DFT results

ordered Cs0.25Rb0.75Sr0.5Ca0.5As (Fmm2), at 1.5 gigapascals by r2SCAN -> longest distance from Rb to its first shell of neighbours 3.410 Å, change in volume -6.080 %
RbKZnSn (P21/m), +2.4% biaxial strain parallel to (001) by HSE06 -> longest distance from Rb to its first shell of neighbours 4.622 Å, strain normal to the (001) plane -2.688 %